DFT results

According to PET-OMat-S (machine-learned potential), Co1 F6 Mn1 (#148) (remark: not the ground state) has a G_H of 31.28 GPa, a Young's modulus (Voigt–Reuss–Hill average) of 69.37 GPa, a C11 of 57.18 GPa, a C12 of -4.65 GPa, a C13 of 24.92 GPa and a C33 of 91.24 GPa.
According to MACE-MPA-0 (machine-learned potential), Cu1 Ir1 N2 Sr2 (#47) has a G_H of 35.12 GPa, a Young's modulus (Voigt–Reuss–Hill average) of 91.06 GPa, a ν_H of 0.296, an aggregate compressional wave velocity V_P of 4.190 km s⁻¹, a polycrystalline shear wave velocity of 2.254 km s⁻¹ and a θ_D from the mean sound velocity of 283.9 K.
At the PET-OMAD-S (machine-learned potential) level, Mg4 S5 Se3 Zn4 (#160) shows a G_H of 21.27 GPa, a Young's modulus (Voigt–Reuss–Hill average) of 57.01 GPa, a C11 of 91.10 GPa, a C12 of 45.60 GPa, a C13 of 38.36 GPa and a C33 of 108.1 GPa.
At the PET-OMat-S (machine-learned potential) level, Ca1 O3 Zr1 (#148) shows a G_H of 56.11 GPa, a Young's modulus (Voigt–Reuss–Hill average) of 146.4 GPa, a C11 of 240.5 GPa, a C12 of 119.5 GPa, a C13 of 70.64 GPa and a C33 of 161.9 GPa. In the lab, Ca1 O3 Zr1 (Pnma) shows a Young's modulus of 180 GPa (ceramic).
According to PBEsol, Hg6 S1 Se2 Te3 (#156) has a G_H of 13.14 GPa, a Young's modulus (Voigt–Reuss–Hill average) of 35.98 GPa, a C11 of 63.61 GPa, a C12 of 40.04 GPa, a C13 of 32.42 GPa and a C33 of 76.98 GPa.
According to MACE-MPA-0 (machine-learned potential), Ac1 Al1 Li2 S1 Te3 (#8) has a G_H of 16.08 GPa, a Young's modulus (Voigt–Reuss–Hill average) of 41.56 GPa, a maximum zone-centre phonon frequency ω_max of the modelled cell of 409.2 1/cm, a ν_H of 0.293, an aggregate compressional wave velocity V_P of 3.312 km s⁻¹ and a polycrystalline shear wave velocity of 1.793 km s⁻¹.
At the rVV10 level, Pb1 S2 Zn1 (#31) shows a G_H of 10.42 GPa, a Young's modulus (Voigt–Reuss–Hill average) of 27.46 GPa and a ν_H of 0.318.
According to PET-OMAD-S (machine-learned potential), Ag2 Cd1 S1 Se3 Sn1 (#8) has a G_H of 14.24 GPa, a Young's modulus (Voigt–Reuss–Hill average) of 39.18 GPa, a ν_H of 0.376, an aggregate compressional wave velocity V_P of 3.561 km s⁻¹, a polycrystalline shear wave velocity of 1.586 km s⁻¹ and a θ_D from the mean sound velocity of 179.3 K.
At the MACE-MPA-0 (machine-learned potential) level, Li3 Sb1 Se2 Te2 (#35) shows a G_H of 3.73 GPa, a Young's modulus (Voigt–Reuss–Hill average) of 9.58 GPa, a ν_H of 0.284, an aggregate compressional wave velocity V_P of 1.969 km s⁻¹, a polycrystalline shear wave velocity of 1.082 km s⁻¹ and a θ_D from the mean sound velocity of 108.6 K.
At the PBEsol level, Al3 As2 In1 N2 (#156) shows a G_H of 36.77 GPa, a Young's modulus (Voigt–Reuss–Hill average) of 97.95 GPa, a C11 of 143.1 GPa, a C12 of 69.84 GPa, a C13 of 67.85 GPa and a C33 of 181.9 GPa.
According to PBEsol, AgCu2PSe4 (I-42m) has a G_H of 20.82 GPa, a Young's modulus (Voigt–Reuss–Hill average) of 56.86 GPa, a C11 of 92.66 GPa, a C12 of 64.82 GPa, a C13 of 60.61 GPa and a C33 of 79.85 GPa.
At the Stillinger-Weber (force field) level, Cd3 Hg2 Se1 Te4 (#119) shows a G_H of 18.38 GPa, a Young's modulus (Voigt–Reuss–Hill average) of 48.42 GPa, a C11 of 71.06 GPa, a C12 of 26.92 GPa, a C13 of 34.70 GPa and a C33 of 62.37 GPa.
According to PET-OMat-S (machine-learned potential), SrLiSi (P63/mmc) has a G_H of 19.83 GPa, a Young's modulus (Voigt–Reuss–Hill average) of 48.82 GPa, a C11 of 64.19 GPa, a C12 of 14.55 GPa, a C13 of 20.80 GPa and a C33 of 37.41 GPa.
At the PET-MAD-S 1.6 (machine-learned potential) level, I1 Pt1 Sr2 (#11) shows a G_H of 15.86 GPa, a Young's modulus (Voigt–Reuss–Hill average) of 40.75 GPa, a ν_H of 0.285, an aggregate compressional wave velocity V_P of 2.883 km s⁻¹, a polycrystalline shear wave velocity of 1.581 km s⁻¹ and a θ_D from the mean sound velocity of 164.4 K.
At the PBEsol level, N3 Sc2 Y1 (#71) shows a G_H of 145.2 GPa, a Young's modulus (Voigt–Reuss–Hill average) of 348.7 GPa, a ν_H of 0.201, an aggregate compressional wave velocity V_P of 8.819 km s⁻¹, a polycrystalline shear wave velocity of 5.395 km s⁻¹ and a θ_D from the mean sound velocity of 769.2 K.
At the rigid-ion Morse (force field) level, ordered Mg₀.₈Zn₀.₂O (#139) shows a G_H of 103.0 GPa, a Young's modulus (Voigt–Reuss–Hill average) of 257.5 GPa, a C11 of 311.8 GPa, a C12 of 94.80 GPa, a C13 of 108.5 GPa and a C33 of 300.8 GPa.